1. Hf₂Ir(100) surface (I4/mmm), 4.9 Å thick: SG4 mean density of states in a window of roughly ±0.2 eV centred on E_F 1.146 states/eV per atom
2. TiTa2Mo3 (P4/mmm), (110) surface, 9.0 Å film: DFT-r2SCAN average nearest-neighbour interatomic distance 2.695 Å, film thickness t from the outermost nuclear positions 6.751 Å, shortest interatomic distance d_min 2.634 Å
3. FrSnAs (P6₃mc): r2SCAN+rVV10+SOC theoretical energy band gap 0.3 eV
4. Mg5Ga2 (C2/c), (001) surface, 6.8 Å film: DFT-r2SCAN mean density of states in a window of roughly ±0.2 eV centred on E_F 0.348 states/eV per atom